Relaxed structures from a DFT study of interstitial F at the Σ5 (210)[001] symmetric tilt grain boundary in fluorite NiSi2

They can include metastable forms and reference structures, such as a clean host or a free molecule. Learned potentials proposed many of the starting structures, and made any amorphous part.

A slab (FNi84Si168), relaxed in r2SCAN with the first 42 atoms held:
253
Lattice="10.7722 0 0 5.3861 12.0437 0 0 0 38.74" pbc="T T F"
Si 4.012 5.509 17.195
Si 6.872 5.541 17.186
Si 9.374 5.605 17.165
Si 12.158 5.59 17.237
Si 12.091 11.531 17.195
Si 6.681 11.626 17.165
Si 9.465 11.612 17.237
Si 14.951 11.562 17.186
Ni 5.518 3.776 17.561
Ni 10.69 3.77 17.592
Ni 7.997 9.792 17.592
Ni 13.597 9.798 17.561
Si 9.658 1.778 18.172
Si 6.965 7.8 18.172
Si 6.601 1.78 18.279
Si 3.908 7.803 18.279
Si 2.777 2.06 18.673
Si 10.856 8.082 18.673
Si 12.164 4.05 19.293
Si 4.039 4.059 19.288
Ni 2.717 5.968 19.281
Si 9.471 10.072 19.293
Si 12.118 10.081 19.288
Ni 10.796 11.989 19.281
Si 9.286 4.133 19.361
Si 6.593 10.155 19.361
Si 6.804 3.947 19.474
Si 14.883 9.969 19.474
Ni 10.624 0.05 19.753
Ni 7.931 6.073 19.753
Si 1.223 1.742 20.458
Si 4.324 1.721 20.476
Ni 6.716 1.801 20.549
Si 9.167 1.834 20.487
Si 12.403 7.743 20.476
Ni 4.023 7.823 20.549
Si 9.302 7.764 20.458
Si 6.474 7.856 20.487
Ni 10.736 3.636 21.116
Ni 8.043 9.658 21.116
Ni 5.267 3.76 21.173
Ni 13.346 9.782 21.173
Si 9.518 1.742 6.508
Si 6.821 7.763 6.506
Si 1.122 2.02 6.762
Si 9.195 8.048 6.766
Ni 8.138 5.958 7.136
Ni 5.446 11.978 7.136
Si 9.698 4.141 7.479
Si 6.624 4.2 7.548
Si 7.008 10.16 7.477
Si 14.702 10.222 7.548
Si 4.101 4.182 7.63
Si 12.178 10.204 7.631
Ni 12.17 4.113 7.698
Ni 9.484 10.139 7.699
Ni 8.037 2.375 8.142
Ni 5.343 8.397 8.142
Ni 2.887 2.258 8.202
Ni 10.965 8.279 8.202
Si 12.219 6.395 8.549
Si 4.141 0.375 8.55
Si 6.697 0.516 8.589
Si 4.004 6.537 8.589
Si 1.442 0.545 8.797
Si 9.409 0.561 8.764
Si 6.715 6.584 8.764
Si 9.521 6.567 8.797
Ni 5.394 4.844 9.512
Ni 10.762 4.786 9.517
Ni 8.069 10.808 9.515
Ni 13.473 10.866 9.512
Si 1.409 3.01 9.841
Si 9.489 9.033 9.842
Si 6.738 3.011 9.899
Si 9.412 2.988 9.894
Si 4.044 9.033 9.899
Si 6.719 9.01 9.893
Si 4.094 2.996 9.951
Si 12.173 9.017 9.951
Ni 5.423 1.173 10.507
Ni 13.503 7.194 10.507
Ni 10.792 1.214 10.557
Ni 8.1 7.236 10.557
Si 4.045 5.438 11.184
Si 6.761 5.446 11.184
Si 9.428 5.431 11.175
Si 12.161 5.434 11.155
Si 6.735 11.452 11.174
Si 9.468 11.455 11.154
Si 12.124 11.46 11.184
Si 14.84 11.468 11.184
Ni 8.086 3.616 11.747
Ni 5.392 9.638 11.747
Ni 2.723 3.625 11.784
Ni 10.803 9.647 11.784
Si 1.363 1.843 12.321
Si 4.072 1.806 12.291
Si 6.748 1.804 12.296
Si 9.443 1.83 12.322
Si 4.055 7.826 12.296
Si 12.151 7.828 12.291
Si 6.75 7.852 12.322
Si 9.442 7.865 12.321
Ni 2.72 0.046 12.957
Ni 8.093 0.039 12.977
Ni 5.4 6.061 12.977
Ni 10.799 6.068 12.958
Si 6.737 4.252 13.523
Si 9.455 4.264 13.517
Si 6.762 10.286 13.517
Si 14.816 10.273 13.523
Si 4.058 4.25 13.581
Si 12.137 4.258 13.565
Si 9.444 10.28 13.565
Si 12.137 10.272 13.581
Ni 5.41 2.421 14.076
Ni 10.777 2.454 14.102
Ni 13.489 8.443 14.076
Ni 8.084 8.476 14.102
Si 1.378 0.693 14.747
Si 9.43 0.668 14.745
Si 6.737 6.69 14.745
Si 9.457 6.715 14.747
Si 6.756 0.649 14.755
Si 4.04 0.674 14.777
Si 4.064 6.67 14.755
Si 12.119 6.697 14.778
Ni 8.098 4.906 15.271
Ni 5.404 10.928 15.271
Ni 2.702 4.899 15.369
Ni 10.781 10.921 15.369
Si 4.079 3.055 15.94
Si 6.773 3.058 15.856
Si 9.422 3.099 15.859
Si 4.08 9.079 15.856
Si 6.729 9.121 15.858
Si 12.159 9.077 15.94
Si 12.106 3.089 15.955
Si 9.412 9.111 15.955
Ni 2.688 1.306 16.555
Ni 8.096 1.274 16.565
Ni 5.403 7.296 16.566
Ni 10.767 7.328 16.556
Si 12.155 5.448 21.51
Si 3.999 5.645 21.492
Si 9.463 11.47 21.507
Si 12.082 11.671 21.485
Si 9.383 5.47 21.585
Si 6.692 11.492 21.583
Si 6.713 5.462 21.664
Si 14.788 11.489 21.664
Ni 2.716 1.215 22.194
Ni 10.794 7.233 22.209
Ni 8.154 1.236 22.426
Ni 5.463 7.247 22.423
Si 1.356 3.01 22.842
Si 6.716 3.008 22.789
Si 9.438 9.038 22.831
Si 14.801 9.024 22.784
Si 4.012 3.034 22.878
Si 9.466 3.028 22.936
Si 6.767 9.05 22.921
Si 12.096 9.052 22.878
Ni 8.105 4.833 23.443
Ni 2.666 4.862 23.371
Ni 5.413 10.854 23.437
Ni 10.756 10.892 23.361
Si 1.394 0.594 24.016
Si 4.038 0.62 24.004
Si 9.47 6.613 24.032
Si 12.114 6.632 24.025
Si 6.729 0.6 24.078
Si 9.478 0.593 24.101
Si 4.039 6.607 24.073
Si 6.778 6.613 24.105
Ni 13.467 8.41 24.647
Ni 5.369 2.402 24.656
Ni 10.858 2.387 24.691
Ni 8.155 8.42 24.662
Si 4.029 4.216 25.214
Si 6.737 4.183 25.232
Si 9.463 4.189 25.239
Si 12.161 4.215 25.239
Si 6.767 10.215 25.236
Si 9.474 10.237 25.215
Si 12.136 10.236 25.187
Si 14.813 10.206 25.22
Ni 10.802 5.988 25.828
Ni 8.118 12.024 25.79
Ni 5.383 5.974 25.864
Ni 13.475 12.01 25.856
Si 6.743 1.78 26.449
Si 9.45 1.755 26.444
Si 6.731 7.795 26.412
Si 9.483 7.798 26.425
Si 1.401 1.755 26.469
Si 4.067 1.774 26.467
Si 4.037 7.787 26.469
Si 12.161 7.772 26.455
Ni 8.102 3.554 26.999
Ni 5.387 9.579 27
Ni 10.842 9.592 26.995
Ni 2.722 3.583 27.053
Si 9.416 5.383 27.622
Si 6.74 11.396 27.585
Si 9.488 11.403 27.573
Si 4.085 5.351 27.693
Si 6.757 5.351 27.663
Si 12.115 5.367 27.659
Si 12.169 11.373 27.665
Si 14.834 11.368 27.659
Ni 8.08 7.183 28.102
Ni 5.44 1.149 28.216
Ni 10.798 1.127 28.182
Ni 13.487 7.144 28.237
Si 9.434 2.899 28.819
Si 6.759 8.941 28.827
Si 9.435 8.943 28.783
Si 4.092 2.936 28.886
Si 12.074 2.964 28.852
Si 12.155 8.956 28.875
Si 6.809 2.941 28.968
Si 4.089 8.961 28.962
Ni 8.117 10.756 29.212
Ni 5.454 4.73 29.412
Ni 10.68 4.767 29.379
Ni 13.507 10.738 29.391
Si 4.02 0.473 29.99
Si 6.854 0.488 30.009
Si 4.171 6.529 30.029
Si 12.061 6.505 30.04
Si 9.314 6.553 30.036
Si 9.54 0.427 30.083
Si 6.87 6.516 30.092
Si 1.264 0.357 30.201
Ni 2.624 2.224 30.522
Ni 10.701 8.32 30.538
Ni 8.269 2.245 30.623
Ni 5.533 8.324 30.613
Si 12.124 4.059 31.196
Si 6.932 10.097 31.17
Si 9.379 10.149 31.162
Si 4.098 4.016 31.253
Si 12.161 10.075 31.251
Si 9.764 3.772 31.373
Ni 2.733 5.876 31.628
Ni 10.814 11.942 31.633
Si 6.537 1.927 31.997
Si 3.878 7.867 32.077
Si 12.273 7.8 32.233
Si 4.185 1.772 32.255
F 9.242 4.732 32.556

A slab (FNi84Si168), relaxed in r2SCAN with the first 42 atoms held:
253
Lattice="10.7722 0 0 5.3861 12.0437 0 0 0 38.74" pbc="T T F"
Si 4.012 5.509 17.195
Si 6.872 5.541 17.186
Si 9.374 5.605 17.165
Si 12.158 5.59 17.237
Si 12.091 11.531 17.195
Si 6.681 11.626 17.165
Si 9.465 11.612 17.237
Si 14.951 11.562 17.186
Ni 5.518 3.776 17.561
Ni 10.69 3.77 17.592
Ni 7.997 9.792 17.592
Ni 13.597 9.798 17.561
Si 9.658 1.778 18.172
Si 6.965 7.8 18.172
Si 6.601 1.78 18.279
Si 3.908 7.803 18.279
Si 2.777 2.06 18.673
Si 10.856 8.082 18.673
Si 12.164 4.05 19.293
Si 4.039 4.059 19.288
Ni 2.717 5.968 19.281
Si 9.471 10.072 19.293
Si 12.118 10.081 19.288
Ni 10.796 11.989 19.281
Si 9.286 4.133 19.361
Si 6.593 10.155 19.361
Si 6.804 3.947 19.474
Si 14.883 9.969 19.474
Ni 10.624 0.05 19.753
Ni 7.931 6.073 19.753
Si 1.223 1.742 20.458
Si 4.324 1.721 20.476
Ni 6.716 1.801 20.549
Si 9.167 1.834 20.487
Si 12.403 7.743 20.476
Ni 4.023 7.823 20.549
Si 9.302 7.764 20.458
Si 6.474 7.856 20.487
Ni 10.736 3.636 21.116
Ni 8.043 9.658 21.116
Ni 5.267 3.76 21.173
Ni 13.346 9.782 21.173
F 4.112 4.535 6.152
Si 9.599 1.799 6.525
Si 6.845 7.819 6.492
Si 1.218 1.924 6.749
Si 9.219 8.148 6.777
Ni 8.196 6.058 7.116
Ni 5.483 11.957 7.116
Si 9.629 4.191 7.514
Si 7.089 10.175 7.454
Si 14.689 10.244 7.53
Si 6.922 4.231 7.599
Si 12.183 10.23 7.64
Ni 12.062 4.052 7.715
Si 3.553 4.434 7.657
Ni 9.563 10.194 7.731
Ni 5.362 8.452 8.135
Ni 8.108 2.358 8.186
Ni 11.004 8.278 8.212
Ni 2.831 2.274 8.271
Si 12.241 6.342 8.497
Si 4.142 0.424 8.586
Si 6.718 0.527 8.618
Si 4.038 6.66 8.644
Si 6.716 6.621 8.723
Si 1.413 0.529 8.831
Si 9.457 0.54 8.764
Si 9.545 6.601 8.817
Ni 5.35 4.805 9.284
Ni 10.726 4.796 9.546
Ni 8.087 10.819 9.522
Ni 13.489 10.875 9.522
Si 9.5 9.033 9.844
Si 1.363 3.006 9.897
Si 4.116 2.962 9.949
Si 6.727 3.002 9.889
Si 9.431 2.98 9.936
Si 6.728 9.033 9.897
Si 4.053 9.055 9.902
Si 12.182 9.036 9.966
Ni 5.441 1.167 10.534
Ni 8.069 7.234 10.547
Ni 13.509 7.192 10.49
Ni 10.786 1.197 10.597
Si 4.064 5.413 11.094
Si 6.719 5.421 11.091
Si 12.164 5.433 11.149
Si 9.404 5.447 11.191
Si 6.743 11.445 11.191
Si 9.475 11.458 11.17
Si 12.132 11.453 11.195
Si 14.836 11.469 11.209
Ni 8.055 3.627 11.739
Ni 2.743 3.629 11.777
Ni 5.389 9.636 11.751
Ni 10.801 9.641 11.789
Si 1.375 1.846 12.332
Si 4.076 1.806 12.303
Si 6.749 1.804 12.315
Si 9.421 1.831 12.333
Si 4.052 7.823 12.288
Si 6.743 7.849 12.318
Si 12.156 7.821 12.283
Si 9.431 7.857 12.311
Ni 5.392 6.038 12.913
Ni 2.725 0.046 12.968
Ni 8.083 0.035 12.995
Ni 10.801 6.069 12.958
Si 6.729 4.252 13.526
Si 9.442 4.27 13.507
Si 6.763 10.281 13.52
Si 14.814 10.271 13.53
Si 4.058 4.245 13.58
Si 12.143 4.262 13.559
Si 9.447 10.277 13.573
Si 12.131 10.267 13.59
Ni 5.407 2.419 14.088
Ni 10.771 2.463 14.094
Ni 13.49 8.438 14.071
Ni 8.084 8.47 14.097
Si 1.375 0.698 14.749
Si 4.065 6.659 14.726
Si 6.731 6.677 14.713
Si 9.46 6.715 14.75
Si 6.75 0.646 14.767
Si 4.041 0.671 14.788
Si 9.431 0.67 14.751
Si 12.117 6.694 14.779
Ni 8.097 4.909 15.27
Ni 5.406 10.929 15.271
Ni 2.704 4.899 15.369
Ni 10.78 10.914 15.379
Si 4.075 3.056 15.946
Si 6.775 3.061 15.859
Si 9.42 3.102 15.858
Si 4.079 9.078 15.854
Si 6.73 9.12 15.857
Si 12.161 9.071 15.941
Si 12.104 3.091 15.952
Si 9.409 9.103 15.956
Ni 5.403 7.29 16.543
Ni 2.684 1.307 16.556
Ni 8.097 1.275 16.567
Ni 10.768 7.326 16.558
Si 12.157 5.448 21.507
Si 4.003 5.647 21.487
Si 9.464 11.471 21.507
Si 12.082 11.67 21.486
Si 9.384 5.471 21.585
Si 6.691 11.493 21.585
Si 6.712 5.463 21.666
Si 14.791 11.486 21.666
Ni 2.716 1.215 22.196
Ni 10.795 7.236 22.196
Ni 8.158 1.229 22.425
Ni 5.465 7.25 22.424
Si 1.356 3.011 22.842
Si 6.722 3.005 22.782
Si 9.435 9.032 22.842
Si 14.802 9.027 22.782
Si 4.017 3.032 22.877
Si 9.464 3.026 22.934
Si 6.771 9.048 22.934
Si 12.096 9.053 22.876
Ni 8.106 4.832 23.442
Ni 2.673 4.867 23.363
Ni 5.412 10.854 23.442
Ni 10.753 10.888 23.363
Si 1.39 0.596 24.017
Si 4.039 0.619 24.006
Si 9.469 6.617 24.017
Si 12.118 6.641 24.006
Si 6.737 0.591 24.078
Si 9.474 0.592 24.109
Si 4.044 6.613 24.078
Si 6.781 6.614 24.109
Ni 5.388 2.394 24.643
Ni 13.467 8.416 24.643
Ni 10.852 2.389 24.691
Ni 8.159 8.41 24.691
Si 4.05 4.213 25.195
Si 6.741 4.181 25.232
Si 9.462 4.191 25.241
Si 12.162 4.219 25.221
Si 6.769 10.213 25.241
Si 9.469 10.241 25.221
Si 12.129 10.235 25.195
Si 14.82 10.203 25.232
Ni 10.805 6.004 25.79
Ni 8.112 12.026 25.79
Ni 5.394 5.978 25.868
Ni 13.473 12 25.869
Si 4.074 1.769 26.446
Si 12.153 7.791 26.446
Si 1.397 1.757 26.468
Si 6.739 1.776 26.458
Si 9.445 1.756 26.452
Si 4.046 7.798 26.458
Si 6.753 7.778 26.452
Si 9.476 7.779 26.468
Ni 2.748 3.577 27.003
Ni 8.098 3.551 27.009
Ni 5.405 9.572 27.009
Ni 10.827 9.598 27.003
Si 9.426 5.381 27.587
Si 12.165 5.386 27.581
Si 6.733 11.403 27.587
Si 9.472 11.408 27.581
Si 6.75 5.339 27.677
Si 4.071 5.362 27.678
Si 12.15 11.384 27.678
Si 14.829 11.361 27.677
Ni 10.787 1.12 28.191
Ni 5.411 1.159 28.22
Ni 8.094 7.142 28.191
Ni 13.491 7.18 28.22
Si 1.339 2.936 28.802
Si 9.418 8.958 28.802
Si 4.053 2.943 28.889
Si 9.453 2.913 28.853
Si 6.76 8.934 28.853
Si 12.132 8.965 28.889
Si 6.773 2.967 28.96
Si 4.08 8.989 28.96
Ni 10.79 4.751 29.221
Ni 8.097 10.773 29.221
Ni 5.404 4.742 29.411
Ni 13.483 10.764 29.411
Si 3.987 0.489 29.996
Si 6.828 0.529 30.021
Si 12.066 6.512 29.996
Si 4.135 6.551 30.021
Si 9.501 0.49 30.105
Si 6.808 6.512 30.105
Si 1.24 0.382 30.212
Si 9.32 6.404 30.212
Ni 2.584 2.252 30.549
Ni 10.663 8.275 30.549
Ni 8.195 2.323 30.627
Ni 5.502 8.345 30.627
Si 9.599 4.099 31.179
Si 12.045 4.114 31.161
Si 6.906 10.121 31.179
Si 9.352 10.135 31.161
Si 4.05 4.039 31.254
Si 12.129 10.06 31.253
Ni 2.703 5.902 31.625
Ni 10.782 11.924 31.626
Si 6.531 1.87 32.075
Si 3.839 7.89 32.077
Si 4.159 1.774 32.237
Si 12.238 7.795 32.237

A slab (FNi84Si168), relaxed in r2SCAN with the first 42 atoms held:
253
Lattice="10.7722 0 0 5.3861 12.0437 0 0 0 38.74" pbc="T T F"
Si 4.012 5.509 17.195
Si 6.872 5.541 17.186
Si 9.374 5.605 17.165
Si 12.158 5.59 17.237
Si 12.091 11.531 17.195
Si 6.681 11.626 17.165
Si 9.465 11.612 17.237
Si 14.951 11.562 17.186
Ni 5.518 3.776 17.561
Ni 10.69 3.77 17.592
Ni 7.997 9.792 17.592
Ni 13.597 9.798 17.561
Si 9.658 1.778 18.172
Si 6.965 7.8 18.172
Si 6.601 1.78 18.279
Si 3.908 7.803 18.279
Si 2.777 2.06 18.673
Si 10.856 8.082 18.673
Si 12.164 4.05 19.293
Si 4.039 4.059 19.288
Ni 2.717 5.968 19.281
Si 9.471 10.072 19.293
Si 12.118 10.081 19.288
Ni 10.796 11.989 19.281
Si 9.286 4.133 19.361
Si 6.593 10.155 19.361
Si 6.804 3.947 19.474
Si 14.883 9.969 19.474
Ni 10.624 0.05 19.753
Ni 7.931 6.073 19.753
Si 1.223 1.742 20.458
Si 4.324 1.721 20.476
Ni 6.716 1.801 20.549
Si 9.167 1.834 20.487
Si 12.403 7.743 20.476
Ni 4.023 7.823 20.549
Si 9.302 7.764 20.458
Si 6.474 7.856 20.487
Ni 10.736 3.636 21.116
Ni 8.043 9.658 21.116
Ni 5.267 3.76 21.173
Ni 13.346 9.782 21.173
F 4.136 4.563 6.158
Si 9.44 1.77 6.492
Si 9.613 7.654 6.482
Si 7.265 8.041 6.74
Si 1.071 2.068 6.793
Ni 10.783 0.036 7.111
Ni 8.24 5.937 7.116
Si 9.649 4.094 7.518
Ni 8.924 9.582 7.496
Si 6.784 10.307 7.521
Si 6.887 4.205 7.631
Si 12.323 10.169 7.573
Si 14.785 10.254 7.555
Ni 12.09 4.139 7.736
Si 3.574 4.475 7.664
Ni 8.029 2.312 8.216
Ni 11.016 8.32 8.152
Ni 5.433 8.452 8.17
Ni 2.794 2.328 8.263
Si 6.657 0.438 8.544
Si 12.242 6.379 8.524
Si 4.122 0.523 8.646
Si 6.748 6.576 8.728
Si 4.06 6.681 8.663
Si 1.406 0.579 8.804
Si 9.41 0.559 8.796
Si 9.535 6.623 8.822
Ni 5.334 4.808 9.305
Ni 8.11 10.861 9.442
Ni 10.705 4.799 9.549
Ni 13.517 10.841 9.526
Si 9.473 9.027 9.752
Si 4.106 2.949 9.949
Si 1.357 3.032 9.914
Si 6.704 3.011 9.915
Si 9.404 2.973 9.933
Si 4.074 9.027 9.925
Si 12.17 9.035 9.94
Si 6.765 9.06 9.938
Ni 13.489 7.193 10.496
Ni 5.451 1.172 10.559
Ni 10.791 1.206 10.592
Ni 8.069 7.24 10.567
Si 4.056 5.423 11.106
Si 6.714 5.428 11.1
Si 9.471 11.46 11.14
Si 12.152 5.431 11.153
Si 9.403 5.455 11.201
Si 6.756 11.444 11.159
Si 12.133 11.442 11.179
Si 14.843 11.47 11.21
Ni 8.057 3.635 11.748
Ni 2.747 3.628 11.783
Ni 5.398 9.643 11.766
Ni 10.776 9.638 11.755
Si 1.372 1.847 12.332
Si 4.078 1.806 12.316
Si 6.754 1.807 12.326
Si 9.419 1.833 12.332
Si 4.047 7.829 12.289
Si 12.141 7.83 12.277
Si 6.747 7.851 12.333
Si 9.434 7.858 12.319
Ni 2.723 0.041 12.95
Ni 5.39 6.046 12.92
Ni 8.081 0.032 12.991
Ni 10.806 6.068 12.968
Si 6.726 4.256 13.53
Si 9.444 4.272 13.513
Si 6.766 10.282 13.524
Si 14.816 10.274 13.534
Si 4.058 4.248 13.584
Si 12.144 4.261 13.564
Si 9.442 10.274 13.56
Si 12.122 10.266 13.569
Ni 5.408 2.425 14.097
Ni 10.769 2.461 14.094
Ni 13.481 8.445 14.066
Ni 8.088 8.47 14.108
Si 1.376 0.695 14.743
Si 9.429 0.665 14.748
Si 4.06 6.664 14.727
Si 6.731 6.68 14.718
Si 6.75 0.646 14.766
Si 4.041 0.67 14.779
Si 9.462 6.715 14.753
Si 12.12 6.697 14.783
Ni 8.096 4.909 15.273
Ni 5.409 10.93 15.277
Ni 2.704 4.899 15.372
Ni 10.779 10.914 15.368
Si 4.076 3.058 15.949
Si 6.776 3.06 15.862
Si 9.42 3.102 15.859
Si 4.076 9.079 15.851
Si 6.73 9.12 15.859
Si 12.159 9.074 15.939
Si 12.102 3.09 15.953
Si 9.413 9.105 15.959
Ni 5.4 7.291 16.544
Ni 2.685 1.306 16.552
Ni 8.098 1.274 16.566
Ni 10.769 7.327 16.561
Si 12.157 5.449 21.507
Si 4.002 5.647 21.488
Si 9.464 11.471 21.507
Si 12.081 11.669 21.487
Si 9.384 5.471 21.585
Si 6.691 11.493 21.585
Si 6.712 5.463 21.665
Si 14.791 11.486 21.666
Ni 2.716 1.215 22.196
Ni 10.795 7.237 22.196
Ni 8.157 1.229 22.425
Ni 5.464 7.25 22.424
Si 1.356 3.011 22.843
Si 6.722 3.005 22.783
Si 9.435 9.032 22.842
Si 14.801 9.027 22.783
Si 4.016 3.033 22.877
Si 9.463 3.026 22.934
Si 6.77 9.049 22.934
Si 12.095 9.054 22.876
Ni 8.105 4.832 23.442
Ni 2.672 4.867 23.364
Ni 5.411 10.854 23.442
Ni 10.752 10.888 23.363
Si 1.389 0.596 24.017
Si 4.038 0.619 24.006
Si 9.468 6.617 24.017
Si 12.117 6.641 24.007
Si 6.736 0.591 24.078
Si 9.473 0.591 24.11
Si 4.043 6.613 24.078
Si 6.78 6.613 24.109
Ni 5.387 2.394 24.643
Ni 13.466 8.416 24.643
Ni 10.85 2.389 24.691
Ni 8.158 8.41 24.691
Si 4.048 4.213 25.195
Si 6.739 4.181 25.232
Si 9.46 4.191 25.241
Si 12.16 4.219 25.221
Si 6.768 10.213 25.241
Si 9.468 10.241 25.221
Si 12.128 10.235 25.195
Si 14.819 10.203 25.232
Ni 10.803 6.004 25.79
Ni 8.11 12.026 25.79
Ni 5.393 5.978 25.869
Ni 13.472 12 25.869
Si 4.072 1.769 26.446
Si 12.152 7.79 26.445
Si 1.395 1.757 26.468
Si 6.737 1.776 26.458
Si 9.444 1.756 26.452
Si 4.044 7.798 26.458
Si 6.751 7.777 26.452
Si 9.474 7.779 26.468
Ni 2.746 3.576 27.003
Ni 8.096 3.55 27.009
Ni 5.403 9.572 27.009
Ni 10.825 9.598 27.004
Si 9.424 5.38 27.587
Si 12.162 5.386 27.581
Si 6.731 11.402 27.587
Si 9.47 11.408 27.581
Si 6.748 5.339 27.678
Si 4.069 5.362 27.678
Si 12.148 11.384 27.678
Si 14.828 11.361 27.677
Ni 10.785 1.12 28.191
Ni 5.409 1.158 28.22
Ni 8.091 7.141 28.191
Ni 13.488 7.18 28.22
Si 1.337 2.935 28.802
Si 9.416 8.957 28.802
Si 4.051 2.943 28.889
Si 9.451 2.912 28.853
Si 6.758 8.934 28.853
Si 12.13 8.965 28.889
Si 6.771 2.966 28.96
Si 4.077 8.988 28.96
Ni 10.787 4.751 29.221
Ni 8.095 10.773 29.221
Ni 5.402 4.742 29.411
Ni 13.481 10.764 29.411
Si 3.985 0.489 29.996
Si 6.825 0.529 30.021
Si 12.064 6.511 29.996
Si 4.132 6.551 30.021
Si 9.498 0.49 30.105
Si 6.805 6.512 30.105
Si 1.238 0.382 30.212
Si 9.317 6.403 30.212
Ni 2.582 2.252 30.549
Ni 10.661 8.274 30.549
Ni 8.193 2.322 30.626
Ni 5.5 8.344 30.627
Si 9.597 4.099 31.179
Si 12.043 4.113 31.161
Si 6.904 10.121 31.179
Si 9.35 10.135 31.161
Si 4.048 4.039 31.254
Si 12.127 10.061 31.254
Ni 2.7 5.902 31.626
Ni 10.78 11.924 31.626
Si 6.53 1.868 32.076
Si 3.836 7.891 32.076
Si 4.157 1.774 32.237
Si 12.235 7.795 32.237
